amorphous In-Ga-Zn-O (In:Ga:Zn = 5:1:6), O atom (bonded to 1 In and 2 Zn; 3.33 Å from the defect) at an O vacancy (charge +2; the missing O was bonded to 2 In and 2 Zn; nearest metals Zn at 2.2 Å, In at 2.2 Å, Zn at 2.6 Å, In at 2.6 Å and Ga at 3.3 Å)
functional: DFT (r2SCAN)
remark: such values missed their lab check; a learned potential made the glass
quadrupole coupling C_Q of ¹⁷O: 5.40 MHz
field-gradient asymmetry η: 0.54

reconstructed a-SiO₂ surface with OH, further modified with 1.4 HCl per nm², recoil ejection of SiCl(OH) from the surface, kick along the outward normal to the group SiCl(OH) as a whole, which has 2 Si-O bonds to the surface and whose Si lies 2.65 Å below the highest atom, 1.45 nm² cell at 0 K, one trajectory after a recoil of 17.84 eV, the departing fragment being the kicked atoms with any ligands that hung on them, less any that have broken away
functional: r2SCAN molecular dynamics
remark: may be off, as the trajectory didn't conserve energy well; a learned potential made the glass
force pulling the departing fragment back (at 8.22 fs): 8.22 eV/Å
force pulling the departing fragment back (at 16.79 fs): 9.31 eV/Å
force pulling the departing fragment back (at 28.77 fs): 8.34 eV/Å
force pulling the departing fragment back (at 43.65 fs): 2.22 eV/Å
force pulling the departing fragment back (at 64.61 fs): 4.18 eV/Å
force pulling the departing fragment back (at 108.78 fs): 0.76 eV/Å

ordered In₀.₅Ga₀.₅As, lattice Ga atom given an initial recoil energy, CuAu-ordered zinc blende structure, bonded to 4 As, 144-atom cell at 0 K, kicked along [0.32 -1 -0.62], 23° from pointing at a bonded neighbour, on a line that passes 1.0 Å from the As atom 2.3 Å ahead, one trajectory after a recoil of 24.8 eV
functional: DFT (r2SCAN)
remark: not checked against measurements
energy stored in the relaxed damage: 5.78 eV

reactant complex of the gas-phase abstraction Co(tmeda)Cl2 + OH → Co(CH3N(CH2)CH2CH2N(CH3)CH3)Cl2 + H2O, triplet; tmeda: tetramethylethylenediamine
functional: PW6B95-D3(BJ)//ωB97X-D3(BJ)
remark: not checked against measurements; spin-contaminated
enthalpy at 298 K relative to the separated reactants: -130.4 kJ/mol

amorphous-phase InGaZnO₄, O atom (bonded to 1 In, 1 Ga and 2 Zn; 2.97 Å from the defect) at an O vacancy with one H 3.4 Å away (charge -1; as H on metal; the missing O was bonded to 3 In and 1 Ga; the metals nearest to the vacant site are Ga at 1.5 Å, Zn at 1.9 Å, Ga at 2.2 Å, Zn at 3.2 Å and Ga at 3.3 Å)
functional: DFT (r2SCAN)
remark: such values missed their lab check; a learned potential made the glass; metals trap two of the electrons, and in HSE06 such forms are almost never as stable as charge +1
quadrupole coupling C_Q of ¹⁷O: -2.54 MHz
field-gradient asymmetry η: 0.85

OH-functionalized Si(111) surface with one group bonded to each top-layer Si, band of the antisymmetric Si-O stretch of O bonded to two Si (one mode per cell) at the reacting site after the step O-H* + SiMe3(NMe2) → O-SiMe3* + HNMe2, 1.2 nm² cell
functional: DFT-PBEsol
remark: an idealized termination; the product may have lower forms
mean length of the stretching bonds: 1.648 Å

H loss from Si₃H₈* to give SiH₃SiH₂SiH₂* and H* on the Si-terminated (112) facet of tetragonal-phase WSi₂ already carrying 6.4 Br adatoms per nm², 1.24 nm² cell
functional: rev-vdW-DF2
remark: this method missed its lab check on clean surfaces' barriers; the layer has a lower arrangement that the search missed; the surface itself rearranges; the layer rearranges into a higher form than its reference, and a lower one may exist; the saddle is mainly another motion than the bond's breaking; it binds differently on the clean surface
energy of the transition state less that on the clean surface, both relative to the gas: 0.96 eV

a Ga vacancy near the interface of Al2O3 on In0.5Ga0.5As(110), 9.1 Å into the In0.5Ga0.5As from interface 2, the lower (110) face of In0.5Ga0.5As against Al2O3, at a site bonded to 4 As
functional: hybrid DFT (HSE06)
remark: one site in one model; the defect moves or rebonds away from this site; this method missed its lab check
isotropic Ga-69 hyperfine coupling of the atom with the most spin (charge state 0): 1625.3 MHz

amorphous Ta2O5 with 4.7 OH per nm², surface O atom (bonded to H and Ta, and to Al of the adsorbate; 1.0 Å below the adsorbate-free surface's top heavy atom) beside the adsorbed product of the step O-H* + AlMe2(OiPr) → O-AlMe(OiPr)* + CH4, coverage 0.79 per nm²
functional: r2SCAN+rVV10
remark: one small patch, and a learned potential made the glass; the surface is metastable, as it has a lower form; the product may have lower forms
bond length O-H: 0.97 Å
bond length O-Ta: 2.14 Å
bond length O-Al (to the adsorbate): 1.82 Å

bare Pt(111), ordered monolayer of the phosphonic acid C8H19O3P (R-PO(OH)2 → RPO3H* + ½ H2, R = octyl), 5 molecules per nm², 1 per cell
functional: rev-vdW-DF2
remark: not checked against measurements; includes a rearrangement of the surface
reaction energy per molecule (from the uncoated surface and the gas, negative if favourable): -1.39 eV
reaction energy per area (from the uncoated surface and the gas, negative if favourable): -6.9 eV/nm²

Al₂Cu in No. 140, random substitution of aluminum by phosphorus, 2.9 per 100 lattice sites, or 4% of the Al sites, atoms at rest, averaged over directions
functional: r2SCAN + Kubo-Greenwood on PBEsol geometries
residual resistivity: 12.1 μΩ cm
residual resistivity per defect concentration: 4.2 μΩ cm per % of sites

beta-Si3N4 in P63/m, Tc on Si's site, net spin 2 μB at charge +1 and 1 μB at charge 0
functional: DD-r2SCAN
remark: such values missed their lab check
vertical emission energy if radiative (electron capture at charge +1): 4.11 eV
vertical photoionization energy (electron release from charge 0): 5.35 eV
vertical emission energy if radiative (hole capture at charge 0): 1.60 eV
vertical photoionization energy (hole release from charge +1): 2.84 eV

oxygen vacancy in amorphous indium–zinc oxide (In:Zn atomic ratio 2:1), mean over 6 sites with 3 In + 1 Zn around the O site
functional: hybrid DFT (HSE06)
remark: a learned potential made the glass; not checked against measurements
lowest single-hop barrier (charge +2, the vacancy moves): 0.72 eV

NiSi in No. 62, free-standing (001) slab, 1.11 nm thick,, 16 atomic layers, both faces Si-terminated and cut 0.59 Å above the next Ni layer, with 5.9 Cl atoms/nm² adsorbed in an ordered layer on the top face, 300 K, current along [010], by projection on atomic spheres
functional: DFT (r2SCAN)
share of the ballistic conductance (on the adsorbed Cl): 1.5 %
share of the ballistic conductance (layer 1 from the top, Si): 2.7 %
share of the ballistic conductance (layer 2 from the top, Ni): 11.9 %
share of the ballistic conductance (layer 3 from the top, Ni): 8.1 %
share of the ballistic conductance (layer 4 from the top, Si): 2.2 %
share of the ballistic conductance (layer 5 from the top, Si): 2.3 %

GaSe-type In₂SSe bilayer in AbbA BccB stacking with the layers facing each other through their S planes, each layer S-In-In-Se from the interface outward, sites lettered from the bottom, anions in capitals
functional: HSE06 on r2SCAN+rVV10 geometries
remark: not checked against measurements
valence band maximum relative to the vacuum above (at 0.11 of the way from Γ to K): -6.307 eV
share of the valence band maximum on layer 1 from the bottom: 53 %
share of the valence band maximum on layer 2 from the bottom: 47 %
conduction band minimum relative to the vacuum above (at Γ): -4.215 eV
share of the conduction band minimum on layer 1 from the bottom: 45 %
share of the conduction band minimum on layer 2 from the bottom: 55 %

SiH₂I₂ on nickel-terminated δ-Ni₂Si(100) (axes b < a < c) with a pre-existing iodine coverage of 5.7 atoms per nm², 1.05 nm² cell
functional: r2SCAN+rVV10//rev-vdW-DF2
remark: the same calculation in rev-vdW-DF2 missed its lab check on clean surfaces; an adsorbed state may be short-lived; an adsorbate has partly split; it may split as it lands
change in adsorption energy from the clean surface (positive if weaker): 1.71 eV